{"formula": "Cu substituting for Al at the Σ5 (310)[001] symmetric tilt grain boundary in RuAl with the CsCl structure", "case": "substituted for Al where the boundary is most open, one solute atom per 0.84 nm² of grain boundary", "xc": "r2SCAN", "remark": "not checked against measurements", "E_seg relative to a substitutional site in bulk RuAl (negative if bound) [eV]": -0.83}
{"formula": "Si substituting for Al at the metastable form of the coincidence interface of RuAl(110) with O-terminated α-quartz SiO2(0001)", "case": "substituting on the most open Al site, one solute atom per 1.26 nm², matched at 10:6 surface cells, rotated by 0°, SiO2 strained by 1.1% and -1%", "xc": "r2SCAN", "remark": "not checked against measurements; an idealized interface, with no sites tried inside the SiO2; the partner has distorted; the clean interface may be only metastable; may not be fully relaxed; the host has moments that may be an artifact; the interface was relaxed in a higher electronic state", "E_seg relative to a substitutional site in bulk RuAl (negative if bound) [eV]": 0.19}
{"formula": "Si-for-Al substitution at the CSL interface of RuAl(110) and TiN(111) (Ti-terminated)", "case": "Γ = 1/1.64 atoms/nm², 13:21 interface supercell, twisted by 11.3°, TiN lattice strained 1.7% and -1.2%", "xc": "RPBE", "remark": "not checked against measurements; an idealized interface, with no sites tried inside the TiN", "energy change on moving the solute from a substitutional site in bulk RuAl to the most stable segregation site [eV]": -0.28}
{"formula": "Si substituting for Al at the coincidence interface of RuAl(110) with Si-terminated 3C-SiC(111)", "case": "Γ = 1/1.64 atoms/nm², 13:20 interface supercell, twisted by 16.1°, SiC lattice strained 0.8% and -1.3%", "xc": "PBEsol", "remark": "not checked against measurements; an idealized interface, with no sites tried inside the SiC", "energy change on moving the solute from a substitutional site in bulk RuAl to the most stable segregation site [eV]": -0.17}
{"formula": "Ru-site Al at the commensurate RuAl(110)/TaN(0001) heterointerface, with TaN in the WC structure type and Ta-terminated", "case": "antisite on the Ru sublattice at 3.4 Å from the interfacial plane, 1.51 nm² per antisite, 6:10 supercell matching, rotation 24.7°, in-plane strain in TaN of 1.6% and -0.5%", "xc": "r2SCAN", "remark": "not checked against measurements; an idealized interface, with no sites tried inside the TaN", "E_seg relative to a substitutional site in bulk RuAl (negative if bound) [eV]": 0.26}
{"formula": "atom of sulfur replacing aluminum at the coincidence interface joining the (110) face of RuAl to the (0001) face of titanium", "case": "substituting on the most open Al site, one solute atom per 1.26 nm², matched at 10:18 surface cells, rotated by 5.3°, Ti strained by -2.2% and -4.2%", "xc": "r2SCAN", "remark": "not checked against measurements; an idealized interface, with no sites tried inside the Ti", "E_seg relative to a substitutional site in bulk RuAl (negative if bound) [eV]": -0.44}